First-principles data

Q: What does r2SCAN-D4//PBE0-D3(BJ) give for gaseous ScF (remark: a ground state's spin is unsure)?
A: The energy of the triplet relative to the singlet is -1.9 kJ/mol.